{"formula": "Li2VNbO6", "sg": "P4/m", "xc": "DFT-PBEsol", "Debye characteristic temperature from elastic data [K]": 774.6}
{"formula": "Sr2HfPbO6", "sg": "P4/mmm", "xc": "DFT-PBE", "remark": "doubtful", "calculated minimum direct band gap [eV]": 1.028}
{"formula": "nickel germanide (NiGe)", "sg": "No. 194", "xc": "DFT-r2SCAN", "remark": "doubtful: it includes the strain energy of another functional's geometry", "ΔE relative to Pnma [meV atom⁻¹]": 27.59}
{"formula": "MnCoOS", "sg": "No. 8", "case": "+1% uniaxial strain along [010]", "xc": "PBE+D2", "total magnetic moment per atom [μ_B/atom]": 0.00}